Simulation summary

compound  symmetry  case  theory  Seebeck coefficient at 900 K (doping 1e+18 per cm³) [μV/K]  Seebeck coefficient at 900 K (doping 1e+19 per cm³) [μV/K]  Seebeck coefficient at 900 K (doping 1e+20 per cm³) [μV/K]  Seebeck coefficient at 900 K (doping 1e+21 per cm³) [μV/K]
KBS₂  R3̄c, No. 167  hole carriers  HSE06 + SOC  692  494  298  117